Computed values

formula & system & method & remark & binding energy of the Ir 4f7/2 photoemission line (zero at the Fermi level, calibrated using one measured line) [eV] & XPS chemical shift of Ir 4f7/2 from the substrate component [eV] & initial-state part of BE(Ir 4f7/2) − BE(substrate Ir 4f7/2) [eV] & final-state (screening) contribution to the Ir 4f7/2 binding energy shift from the substrate line [eV] \\
\hline
Ir(111)-(2×2) with 0.25 ML of O in fcc sites & surface Ir atom (bonded to H, O and 9 Ir, and to B of the adsorbate; 1.0 Å below the adsorbate-free surface's top heavy atom; one of 2 alike) beside intact adsorbed BH3, adsorption density 0.98 nm⁻² & r²SCAN ΔSCF on r²SCAN+rVV10 geometries & its lab check passed, but had no case like this; at best metastable, as a reacted form is lower & 61.18 & 0.37 & 0.18 & 0.19 \\